crystal & symmetry & case & functional & defect formation energy with EF halfway between the VBM and CBM [eV] \\
\hline
alpha-platinum dioxide & No. 186 & F_O defect, site 2a at 0 0 0.11, in equilibrium with the phases into which the crystal would decompose & r2SCAN+rVV10 with HSE06 band edges & 1.37 \\